Calculated properties

crystal, symmetry, case, functional, remark, result
strontium zirconium oxide Sr2ZrO4, Pbam, "substitutional Cl on the O site (Cl_O), Wyckoff site 4g, x = 0.21, y = 0.05, z = 0, growth conditions minimizing the defect's E_form", r2SCAN with HSE06 band edges, further charges may be stable, formation energy with Fermi level at valence band top (charge +1) -2.80 eV; formation energy with Fermi level at valence band top (charge 0) 1.72 eV
vanadium molybdenum antimonide V4MoSb4, I4/m, "(110) surface, outermost layer Sb, subsurface V", r2SCAN, -, surface energy 0.51 J/m²
NaO8PrSe2, P-1, missing Na atom (v_Na), r2SCAN with HSE06 band edges, further charges may be stable; 4f levels left out, transition level above valence band (0/-1) 1.48 eV; transition level below conduction band (0/-1) 4.30 eV
chalcopyrite magnesium silicon arsenide, I-42d, "missing As atom (v_As), at the chemical potential limit most favorable to the defect", r2SCAN with HSE06 band edges, -, formation energy with Fermi level at valence band top (charge -3) 8.41 eV